Simulation summary

Calculations on an ordered monolayer of the carboxylic acid C7H6O2 (R-COOH → RCOO* + H*, R = phenyl, H* on a surface anion) on bare (10$\bar{1}$0) surface of GaN (areal density 4.06 nm⁻², 2-molecule supercell) with rev-vdW-DF2 yield a mean number of bonds to the surface of 1.5 per molecule and a mean bond length from the molecule's O to the surface's Ga of 1.96 Å.